amorphous HfO2 with 6.7 OH per nm², reaction Si(nBu)(OH)3 → C4H11O3Si* + H* (by O-H scission; Si(nBu)(OH)3 = butyltrihydroxysilane), 1.19 nm² cell
functional: HSE06-D3(BJ)//r²SCAN+rVV10
remark: not checked against measurements; one patch of a glass that a learned potential made; other bonds change too; the product is barely a minimum
E(adsorbed products) − E(separated reactants): -1.71 eV

c-[CCCHCH(O)CHCH]* → CCHCH(O)CHCHC* on Ru(10-15)
functional: RPBE//rev-vdW-DF2
remark: not checked against measurements
energy of reaction with all species adsorbed separately: -0.11 eV

a-Si3N4 with 4.3 NH2/nm² and 4.3 NH/nm², reaction [C2H2N3]* + HfCl4 → Cl* + [C2H2N3]HfCl3 at a full inhibitor layer of 1,2,4-triazole (bound by triazole + NH2* → C2H2N3* + NH3; 3.4 per nm²), less one molecule per cell,, cell footprint 1.16 nm²
functional: rev-vdW-DF2//r²SCAN+rVV10
remark: not checked against measurements; its edge-sharing tetrahedra may be unusually reactive; one patch of a glass that a learned potential made; the slab has a lower form
E(adsorbed products) − E(separated reactants): -0.53 eV
energy of the separated products relative to the separated reactants: 0.15 eV

methylated a-SiO2 representing SiOCH, with surface densities of 2.8 nm⁻² for Si-CH3 and 1.4 nm⁻² for OH, reaction [C2H3O2]* + RuCpEt(CO)2 → [C2H3O2]Ru(C5H5)Et(CO)* + CO (RuCpEt(CO)2 = dicarbonyl(cyclopentadienyl)(ethyl)ruthenium) at a full inhibitor layer of acetic acid (bound by AcOH + OH* → C2H3O2* + H2O; 0.7 per nm²), cell footprint 1.45 nm²
functional: rev-vdW-DF2//r²SCAN+rVV10
remark: not checked against measurements; one patch of a glass that a learned potential made; the slab may have a lower form
E(adsorbed products) − E(separated reactants): 1.43 eV
energy of the separated products relative to the separated reactants: 1.64 eV

cleavage of hydrogen from surface-bound AlH(CH3)Cl, with Al(CH3)Cl and H both staying adsorbed, on Al3Ti(110) terminated by aluminum
functional: RPBE//rev-vdW-DF2
remark: this method puts whole depositions too far uphill
energy of reaction with all species adsorbed separately: 0.06 eV

clean Cu(111), reaction C2H5S* → C2H5* + S* at a full inhibitor layer of ethanethiol (bound by EtSH → C2H5S* + ½ H2; 6.1 per nm²), cell footprint 1.48 nm²
functional: rev-vdW-DF2//r²SCAN+rVV10
remark: r2SCAN+rVV10 missed its lab check on layers' densities and losses; the products may lie far above their lowest places
ΔE_rxn (adsorbed products): 0.58 eV

reaction Ta(N(CH3)2)4N* → Ta(N(CH3)2)3N* + N(CH3)2* on N-terminated ε-TaN(10-11)
functional: optB88-vdW//rev-vdW-DF2
remark: this method puts whole depositions too far uphill
energy of reaction with all species adsorbed separately: -1.85 eV

clean W(110), reaction LaCp3 → La(C5H5)2* + C5H5* (LaCp3 = tris(cyclopentadienyl)lanthanum), cell footprint 1.13 nm²
functional: RPBE//r²SCAN+rVV10
remark: not checked against measurements
E(adsorbed products) − E(separated reactants): -0.53 eV

bare (100) face of TiN, reaction Mo(cht)(CO)3 → C10H7MoO3* + H* (by C-H scission, on the surface's metal atoms; Mo(cht)(CO)3 = tricarbonyl(cycloheptatriene)molybdenum), cell footprint 1.16 nm²
functional: rev-vdW-DF2//r²SCAN+rVV10
remark: not checked against measurements
E(adsorbed products) − E(separated reactants): -0.55 eV

glassy Si2N2O, reaction Si-N + H2 → Si-H + H-N of one molecule with one Si-N bond, one representative bond, length 1.75 Å, reacting Si center with 1 O and 3 N neighbors, departing N with 3 Si at 119° and 132° relative to the bond
functional: PBE0-D3(BJ) on r²SCAN+rVV10 geometries
remark: the same calculation in r2SCAN+rVV10 missed its lab check on reaction energies; a learned potential made the glass
energy of the product minus that of the free molecule plus the empty glass: 1.46 eV

dissociation of adsorbed Mo(cyclo[CCHCHCHCH])(CH2CHCH2)(CO)2 into Mo(CH2CHCH2)(CO)2* and cyclo[CCHCHCHCH]* on Mo(321)
functional: optB88-vdW//rev-vdW-DF2
remark: this method puts whole depositions too far uphill
energy of reaction with all species adsorbed separately: -1.01 eV

Cl loss from SiCl4* to give SiCl3* and Cl* on the Si-terminated (112) facet of tetragonal-phase MoSi2 already carrying 12.1 O adatoms per nm², 1.24 nm² of surface per periodic cell
functional: optB88-vdW//rev-vdW-DF2
remark: not checked against measurements; the surface itself rearranges; the layer rearranges into a lower form than its reference; the layer has a lower arrangement that the search missed; may include a further rebuilding of the surface
energy of reaction with all species adsorbed separately: -0.55 eV

hydroxylated m-ZrO2(-111) with 4.5 bridging OH/nm², reaction O-H* + MoO2Cl2 → O-MoO2Cl* + HCl at a full inhibitor layer of bis(dimethylamino)dimethylsilane (bound by SiMe2(NMe2)2 + H* → SiC4H12N* + C2H7N; 2.3 per nm²), cell footprint 1.33 nm²
functional: HSE06-D3(BJ)//r²SCAN+rVV10
remark: not checked against measurements; other bonds change too; the reference layer relaxed to a lower form
energy of the separated products relative to the separated reactants: 0.62 eV

c-[CCCHCHCHCH]* → CCHCHCHCHC* on Rh(111)
functional: r²SCAN+rVV10//rev-vdW-DF2
remark: not checked against measurements; the slab's lower magnetic state isn't used
energy of reaction with all species adsorbed separately: -0.77 eV

a-SiCN:H with 39 at.% H (modeled as Si36N22C28H54), reaction Si-N + HCl → Si-Cl + H-N of one molecule with one Si-N bond, one representative bond, length 1.77 Å, reacting Si center with 3 N and 1 C neighbors, departing N with 3 Si at 118° and 122° relative to the bond
functional: rev-vdW-DF2 on r²SCAN+rVV10 geometries
remark: the same calculation in r2SCAN+rVV10 missed its lab check on reaction energies; the glass is a bond-switching model
energy of the product minus that of the free molecule plus the empty glass: -0.61 eV

decomposition of surface-bound SiBr2N(CH3)2 to surface-bound N(CH3)2 and SiBr2 on silicon-terminated NbSi2(10-12)
functional: RPBE//rev-vdW-DF2
remark: not checked against measurements
energy of reaction with all species adsorbed separately: 0.16 eV

the reaction SiH3OCH(CH2N(CH3)2)(CH3)* → SiH2OCH(CH2N(CH3)2)(CH3)* + H* on Ni-terminated δ-Ni2Si(100) (axes b < a < c)
functional: rev-vdW-DF2
remark: not checked against measurements
energy of reaction with all species adsorbed separately: -0.07 eV

Langmuir–Hinshelwood step acac(a) + CH3OH(a) → Hacac(a) + CH3O(a) over Co(0001), Hacac: acetylacetone (enol), acac: acetylacetonate
functional: optB88-vdW//rev-vdW-DF2
remark: not checked against measurements
energy of reaction with all species adsorbed separately: -0.10 eV

conversion of cyclo[C(CH3)(SiI)CHCHCHCH]* to cyclo[C(CH3)(Si)CHCHCHCH]* + I* over PtSi(011) (Si-terminated, axes chosen so that b < a < c)
functional: rev-vdW-DF2
remark: not checked against measurements
energy of reaction with all species adsorbed separately: -0.35 eV

otherwise H-covered Si(001)-2×1, with its top three layers of Ge, reaction Cl* + H* → HCl(g) (recombinative desorption) at neighbouring atoms of two dimers in one row (Ge-Cl and Ge-H), cell cross-section 2.36 nm² parallel to the surface
functional: rev-vdW-DF2//r²SCAN+rVV10
remark: not checked against measurements
ΔE_rxn (separated products): 1.93 eV
surface reaction energy excluding product desorption: 1.60 eV
desorption energy of the gaseous product: 0.33 eV

the reaction Cu(dmap)2* → Cu(CH3N(CH3)CH2C(CH3)O)(dmap)* + H* on Al-terminated θ-CuAl2(001), dmap: 1-dimethylamino-2-propoxide
functional: optB88-vdW//rev-vdW-DF2
remark: this method puts whole depositions too far uphill; a bond is so stretched that an adsorbate may be little more than its pieces
energy of reaction with all species adsorbed separately: -0.01 eV

organosilicate glass (SiCOH) with two methyl groups to three Si (modelled as Si27C18O45H54), reaction Si-O + HF → Si-F + H-O of one molecule with one Si-O bond, at one 1.64 Å bond picked for a low product, with the attacked Si bonded to 3 O and 1 C, and the leaving O to 2 Si at an angle of 134° to the bond
functional: r²SCAN+rVV10
remark: this method missed its lab check on reaction energies; the glass is a bond-switching model
energy of the product minus that of the free molecule plus the empty glass: -0.81 eV

reaction TiCpCl2* + AlH(CH3)2Cl* → TiHCpCl2* + Al(CH3)2Cl* on Al-terminated γ-TiAl(110)
functional: optB88-vdW//rev-vdW-DF2
remark: this method puts whole depositions too far uphill; a bond is so stretched that an adsorbate may be little more than its pieces
energy of reaction with all species adsorbed separately: -0.26 eV

amorphous Al2O3 with 7.2 OH/nm², reaction O-H* + TiCl4 → O-TiCl3* + HCl, cell footprint 1.11 nm²
functional: optB88-vdW//r²SCAN+rVV10
remark: not checked against measurements; one patch of a glass that a learned potential made; other bonds change too; the slab has a lower form
E(adsorbed products) − E(separated reactants): -1.33 eV
energy of the separated products relative to the separated reactants: -0.86 eV
desorption energy of the gaseous by-product: 0.47 eV

reaction C2H2* → 2 CH* on Si-terminated MnP-type RhSi(011) (axes b < a < c)
functional: optB88-vdW//rev-vdW-DF2
remark: not checked against measurements
energy of reaction with all species adsorbed separately: 1.77 eV

reaction CH4* → CH3* + H* on Ir(111) precovered with 7.8 CH3 per nm², 1.03 nm² of surface per periodic cell
functional: r²SCAN+rVV10//rev-vdW-DF2
remark: not checked against measurements
energy of reaction with all species adsorbed separately: 0.88 eV

Ni(CH3N(CH2)CH2CH2N(CH3)CH3)Cl2(ad) → NiCl2(ad) + CH3N(CH2)CH2CH2N(CH3)CH3(ad) on NiAl(110) (Al/Ni termination)
functional: rev-vdW-DF2
remark: this method puts whole depositions too far uphill
energy of reaction with all species adsorbed separately: -0.17 eV

reaction OH* → H* + O* on Ni/Si-terminated NiSi(010) (axes b < a < c)
functional: RPBE//rev-vdW-DF2
remark: not checked against measurements
energy of reaction with all species adsorbed separately: -0.38 eV

C2H6(ads) → 2 CH3(ads) on CoSi2(111) with Si termination
functional: r²SCAN+rVV10//rev-vdW-DF2
remark: not checked against measurements
energy of reaction with all species adsorbed separately: -0.58 eV

decomposition of adsorbed CH3NH to adsorbed CH3 and adsorbed NH on Al/Ir-terminated IrAl(110)
functional: optB88-vdW//rev-vdW-DF2
remark: not checked against measurements
energy of reaction with all species adsorbed separately: -0.11 eV

formation of Mo(NH)F6* and H* from Mo(NH2)F6* on the Mo/N-terminated β-Mo2N(001) slab
functional: RPBE//rev-vdW-DF2
remark: this method puts whole depositions too far uphill
energy of reaction with all species adsorbed separately: 0.43 eV

borophosphosilicate glass with a 3:2:14 molar ratio of boron to phosphorus to silicon (model composition Si28B6P4O75), reaction B-O + H2 → B-H + H-O of one molecule with one B-O bond, mean from a sample of 3 typical bonds
functional: rev-vdW-DF2 on r²SCAN+rVV10 geometries
remark: the same calculation in r2SCAN+rVV10 missed its lab check on reaction energies; the glass is a bond-switching model; at some sites the attacked bond doesn't fully break
energy of the product minus that of the free molecule plus the empty glass: 0.86 eV